First-principles data

SrMg3SnN4 (Cm, no. 8) (+2.25% biaxial (001) strain at constant perpendicular cell length) was studied in SevenNet-0 (machine-learned potential), where its energy relative to the unstrained cell equals 9.751 meV/atom and its mean in-plane stress, positive in tension equals 4.457 GPa.